1. purple plague (Fm-3m), Al-rich by 0.2 at.%: PBEsol + dilute-defect thermodynamics (remark: the same calculation in r2SCAN missed its lab check on diffusion in compounds; a lower path may exist) effective diffusion activation energy at 300 °C, divacancy mechanism, including formation and migration terms 3.86 eV